Calculated properties

| compound | symmetry | theory | result |
|---|---|---|---|
| Ba2P | P-3m1 | r2SCAN+rVV10 | E_form -1.0 eV/atom |
| BaSb2 | Cmcm, No. 63 | GGA-PBE | theoretical density 5.95 g/cm^3; formation energy with respect to competing phases 50 meV per atom; atomization energy per atom 3.11 eV/atom; N(E_F) 0.27 per eV per atom |
| Ir3Ga | I4/mmm, No. 139 | r²SCAN | E_form -0.2 eV/atom |
| D019 YMg3 | - | r²SCAN | V/N 25 Å³/atom |
| Li2PdF4 | P21/c, No. 14 | r2SCAN+rVV10 | m_e* 2.32 mₑ |
| Bi2OS2 | P4/nmm, No. 129 | a learned potential, which relaxed it where DFT didn't | MLFF-relaxed volume 21.29 Å³/atom; formation energy after relaxation with a machine-learned potential only -0.627 eV/atom; energy above the convex hull after relaxation with a machine-learned potential alone -8 meV per atom |
| B-doped Si with a doping level of 10^20.07 cm⁻³ and a growth temperature of 1100 °C | - | HSE (25% exact exchange in Si, 33% in Ge) | acceptor transition level relative to the VBM 0.0283 eV |
| PaPt3Ge | I4mm | r²SCAN | magnetic moment per atom 0.1 μ_B/atom |